{"compound": "Ba5Co5O13F", "space_group": "Cc, #9", "method": "r2SCAN+U", "magnetic moment [μ_B/atom]": 0.00}
{"compound": "LiHfGeTaO6", "space_group": "R3m", "method": "r²SCAN", "computed band gap Eg [eV]": 3.45}